{"formula": "Sb-for-Si substitution at the metastable coincidence interface of tetragonal MoSi2(110) and O-terminated low quartz SiO2(0001)", "case": "solute occupying the most open Si site, one per 1.59 nm², surface cells matched 9:7, rotated by 19°, SiO2 strained 4.4% and 4%", "xc": "r2SCAN meta-GGA", "remark": "not checked against measurements; an idealized interface, with no sites tried inside the SiO2; the partner has distorted; the clean interface may be only metastable; the host has moments that may be an artifact", "segregation energy relative to a substitutional site in bulk MoSi2 (negative = favorable segregation) [eV]": -1.86}
{"formula": "Cu substituting for Si at the tetragonal MoSi2(110)/Ta-terminated WC-type TaN(0001) coincidence interface", "case": "substituting for Si 1.4 Å from the interface plane, one solute atom per 0.71 nm², matched at 4:9 surface cells, rotated by 0.1°, TaN strained by 2.8% and 2.5%", "xc": "r2SCAN meta-GGA", "remark": "not checked against measurements; an idealized interface, with no sites tried inside the TaN", "segregation energy relative to a substitutional site in bulk MoSi2 (negative = favorable segregation) [eV]": -0.73}
{"formula": "substitutional Al on the Si sublattice at the (211) twin boundary in C11b MoSi2", "case": "segregation site: most compressed Si, boundary area per solute atom = 0.85 nm²", "xc": "r2SCAN meta-GGA", "remark": "not checked against measurements", "segregation energy relative to a substitutional site in bulk MoSi2 (negative = favorable segregation) [eV]": 0.28}
{"formula": "Cl substituting for Si at the coincidence interface of tetragonal MoSi2(110) with N-terminated wurtzite AlN(000-1)", "case": "A = 0.71 nm² per solute, coincidence lattice of 4:9 surface meshes, azimuthal rotation 0.1°, AlN strained by -2.8% and -3.1%", "xc": "RPBE", "remark": "not checked against measurements; an idealized interface, with no sites tried inside the AlN", "solute segregation energy to the energetically preferred site from a substitutional site in bulk MoSi2 (negative if bound) [eV]": -2.53}